DFT results

TaMn (Cmmm)
functional: r2SCAN
density of states within about 0.2 eV of the Fermi level: 1.124 states/eV per atom
mean Fermi velocity: 4.160 10⁵ m/s
spin polarisation near the Fermi level: -8.32 %
largest spin moment on one atom: 2.462 μB

LaNiBN (P4/nmm, no. 129), (100) face, 7.4 Å film
functional: LDA
density of states within about 0.2 eV of the Fermi level: 0.454 states/eV per atom

MoGeSi (Fdd2), (010) surface, 8.8 Å film
functional: PBEsol
density of states within about 0.2 eV of the Fermi level: 0.651 states/eV per atom

TaWMo (Fmm2), (100) surface, 6.3 Å film
functional: LDA
density of states within about 0.2 eV of the Fermi level: 1.329 states/eV per atom

MoCo2B4 (Immm, no. 71), (001) face, 6.2 Å film
functional: PBEsol
density of states within about 0.2 eV of the Fermi level: 0.646 states/eV per atom

TiCrCN (R3m, no. 160)
functional: r2SCAN
remark: not the ground state
density of states within about 0.2 eV of the Fermi level: 0.399 states/eV per atom
mean Fermi velocity: 3.776 10⁵ m/s
spin polarisation near the Fermi level: 48.60 %
largest spin moment on one atom: 2.051 μB

rhombohedral Sb (R-3m), (0001) surface, 7.4 Å film
functional: LDA
remark: doubtful
density of states within about 0.2 eV of the Fermi level: 0.092 states/eV per atom

VPdNi (Imm2), (110) surface, 10.8 Å film
functional: PBEsol
density of states within about 0.2 eV of the Fermi level: 1.020 states/eV per atom

ScZn2Te3H (P-6m2, no. 187)
functional: AM05
density of states within about 0.2 eV of the Fermi level: 0.129 states/eV per atom

NbWTe4 (Cm, no. 8)
functional: vdW-DF-C09
density of states within about 0.2 eV of the Fermi level: 0.555 states/eV per atom

1T-CrTe2 (P-3m1), sheet, 4 layers
functional: LDA
density of states within about 0.2 eV of the Fermi level: 0.624 states/eV per atom
spin polarisation near the Fermi level: 52.30 %
largest spin moment on one atom: 2.550 μB

NbMn (Cmmm), (010) surface, 6.7 Å film
functional: PBEsol
density of states within about 0.2 eV of the Fermi level: 1.118 states/eV per atom
spin polarisation near the Fermi level: 0.30 %
largest spin moment on one atom: 1.813 μB

TiNbO4 (Cmmm), (010) surface, 6.8 Å film
functional: PBE
density of states within about 0.2 eV of the Fermi level: 0.700 states/eV per atom

WGe2 (I4/mmm), (001) surface, 8.2 Å film
functional: r2SCAN
density of states within about 0.2 eV of the Fermi level: 0.580 states/eV per atom

rutile WO2 (P42/mnm)
functional: LDA
density of states within about 0.2 eV of the Fermi level: 0.238 states/eV per atom

ordered WSi1.5Ge0.5 (Amm2, no. 38), (010) face, 4.6 Å film
functional: PBE
remark: doubtful
density of states within about 0.2 eV of the Fermi level: 0.782 states/eV per atom

orthorhombic PtSi (Pnma), (010) surface, 9.0 Å film
functional: PBEsol
remark: doubtful
density of states within about 0.2 eV of the Fermi level: 0.356 states/eV per atom

TaRu2Al (P4/mmm, no. 123), (110) face, 6.6 Å film
functional: PBE
density of states within about 0.2 eV of the Fermi level: 0.770 states/eV per atom

GaAl5 (C2/m, no. 12), (100) face, 12.0 Å film
functional: PBE+rVV10L
density of states within about 0.2 eV of the Fermi level: 0.402 states/eV per atom

ordered InP0.5Sb0.5 (R3m, no. 160)
functional: PBE
density of states within about 0.2 eV of the Fermi level: 0.058 states/eV per atom

dhcp Co, (0001) face, 13.9 Å film
functional: PBE
density of states within about 0.2 eV of the Fermi level: 0.984 states/eV per atom
spin polarisation near the Fermi level: -69.87 %
largest spin moment on one atom: 1.747 μB

HFeSe2 (Pnnm, no. 58), (010) face, 8.9 Å film
functional: PBE
density of states within about 0.2 eV of the Fermi level: 0.755 states/eV per atom
spin polarisation near the Fermi level: -44.14 %
largest spin moment on one atom: 2.315 μB

ordered NiGe0.5Si0.5 (P2_1/m, no. 11), (001) face, 17.0 Å film
functional: PBEsol
density of states within about 0.2 eV of the Fermi level: 0.350 states/eV per atom

TiGeSb (P4/nmm), (100) surface, 3.7 Å film
functional: PBEsol
density of states within about 0.2 eV of the Fermi level: 0.884 states/eV per atom

NaCl-type HfC, (001) face, 20.7 Å film
functional: PBEsol
density of states within about 0.2 eV of the Fermi level: 0.116 states/eV per atom

Sn3CGe2 (P3m1, no. 156), (11-20) face, 6.1 Å film
functional: LDA
remark: doubtful
density of states within about 0.2 eV of the Fermi level: 0.248 states/eV per atom

HfTaC2 (P4/mmm, no. 123), (110) face, 11.3 Å film
functional: PBE
density of states within about 0.2 eV of the Fermi level: 0.312 states/eV per atom

ordered Ta0.5Nb0.5C (P-6m2, no. 187), (11-20) face, 9.3 Å film
functional: PBEsol
density of states within about 0.2 eV of the Fermi level: 0.355 states/eV per atom

TaSnS2Se2 (Pm)
functional: PBEsol
density of states within about 0.2 eV of the Fermi level: 0.409 states/eV per atom

HfTiNbN3 (Imm2, no. 44), (010) face, 4.4 Å film
functional: PBEsol
density of states within about 0.2 eV of the Fermi level: 0.512 states/eV per atom

PtNi2, (001)-oriented slab, about 12 Å thick ({110} on the underlying cubic axes), with Pd for the outermost Ni
functional: r2SCAN
density of states within about 0.2 eV of the Fermi level: 1.089 states/eV per atom
spin polarisation near the Fermi level: -61.70 %
largest spin moment on one atom: 0.938 μB

ordered Zr0.5Ti0.5Si (Pmc2_1, no. 26), (010) face, 5.2 Å film
functional: LDA
density of states within about 0.2 eV of the Fermi level: 1.233 states/eV per atom